Mo(CH₂CHCH₂)(ads) → Mo(ads) + CH₂CHCH₂(ads) on Mo(111) was studied in rev-vdW-DF2, where its TS Mo···C distance (bond cleavage) equals 2.95 angstrom, its magnitude of the TS imaginary frequency with the slab atoms held fixed equals 77 cm^-1, its Q_ads^TS (Bader, net) equals -0.76 e and its ΔZPE‡ (forward) equals -0.04 eV.